Simulation summary

| formula | system | theory | remark | result |
|---|---|---|---|---|
| anatase-phase TiO2 in which 1 Be and 2 Sb replace Ti atoms in a cell of 8 formula units | lowest arrangement found, stress-free, space group P1, the ideal anatase cell's axes a ≤ b | PBEsol on r2SCAN+rVV10 geometries | this method missed its lab check | optical dielectric constant along the a axis 5.31; clamped-ion permittivity along the b axis 5.39; high-frequency dielectric constant along c 5.16 |
| Si at the Ir/TaN coincidence phase boundary, (111) plane of Ir against the Ta-terminated (0001) plane of WC-type TaN | substituting on the most open Ir site, one solute atom per 1.02 nm², matched at 16:13 surface cells, rotated by 13.9°, TaN strained by 2.7% and 2.7% | r2SCAN | not checked against measurements; an idealized interface, with no sites tried inside the TaN | energy of the segregated solute minus that of the solute on a substitutional site in bulk Ir -0.12 eV |